Computed values

HLaSTe (Pm)
functional: DFT-PBEsol
volume per atom: 25 Å^3/atom

ordered In$_{0.25}$Al$_{0.25}$Ga$_{0.5}$Te$_{0.25}$Se$_{0.75}$ (Cm), ε$_{biax}$ = +1.6% in the (100) plane, all other strains zero
functional: PET-MAD-S 1.6+D3(BJ) (machine-learned potential)
energy relative to the unstrained structure: 4.202 meV/atom
direction-averaged in-plane stress σ$_{ip}$ (positive for tension): 1.506 GPa

AgPd$_2$Sn$_2$ (P$\bar{3}$m1)
functional: hybrid DFT (HSE06)
lowest zone-center optical phonon frequency (negative if imaginary): 73.95 cm⁻¹

TiZrZn2 (Fm-3m)
functional: SOGGA
remark: without LO-TO splitting
maximum zone-center phonon frequency (no LO-TO splitting): 236 cm⁻¹

Na3GaI4 (I4/mmm)
functional: DFT (r2SCAN)
orientationally averaged effective hole mass (harmonic average): 0.341 m_0

CdO$_3$Sn (C2/m)
functional: rVV10
arithmetic mean of the Voigt and Reuss shear moduli: 16.59 GPa
polycrystalline Young's modulus (Hill): 46.91 GPa
Poisson's ratio ν$_H$ in the Hill approximation: 0.414
longitudinal wave velocity of the polycrystalline aggregate: 4.155 km s⁻¹
transverse wave speed c$_T$ in a polycrystalline solid: 1.591 km s⁻¹
experiment: CdO3Sn (perovskite structure, Pnma): longitudinal speed of sound 6.33 km/s (polycrystal), transverse speed of sound 3.38 km/s (polycrystal)

ordered HfTa$_{1.5}$Nb$_{0.5}$N$_3$ (P$\bar{6}$m2)
functional: PBEsol+DMFT
largest long-lived d-shell local moment in the paramagnetic state: 0.052 μ_B
maximum short-time (τ = 0) d-shell moment: 1.574 μ_B
quasiparticle mass enhancement: 1.005

Ag$_4$NiRh (Pmmm)
functional: optB86b-vdW
average DOS within approximately ±0.2 eV of the Fermi level: 0.786 states/eV per atom
spin polarization near the Fermi level: -17.53 %
maximum atom-resolved spin moment: 0.440 μ_B

ordered In$_{0.4}$Ga$_{0.2}$Al$_{0.4}$P (R3m)
functional: DFT-PBEsol
elastic stiffness c13: 42.38 GPa
elastic stiffness c33: 150.9 GPa
elastic stiffness c44: 35.32 GPa
Poisson's ratio ν$_H$ in the Hill approximation: 0.278
H$_V$ (empirical estimate): 6.060 GPa
longitudinal wave velocity of the polycrystalline aggregate: 5.872 km s⁻¹

CdHg2S2Se (Cmc21)
functional: r²SCAN+D4+SOC
theoretical VBM–CBM gap: 0.2 eV

Sc2Cl2I3Br (P1)
functional: rVV10
orientationally averaged effective hole mass (harmonic average): 0.898 m_0
arithmetic mean of the Voigt and Reuss shear moduli: 6.51 GPa
polycrystalline Young's modulus (Hill): 16.96 GPa
maximum zone-centre phonon frequency ω$_{max}$ of the modelled cell: 295.6 cm⁻¹
alloy formation enthalpy from the C2/m parent compounds ScClI$_2$ and ScClBr$_2$: 2.557 meV/atom
Poisson's ratio ν$_H$ in the Hill approximation: 0.302

AlAu$_2$BaGa (I$\bar{4}$m2), in the unit cell of BaMgAu$_2$Ga
functional: AM05
average DOS within approximately ±0.2 eV of the Fermi level: 0.582 states/eV per atom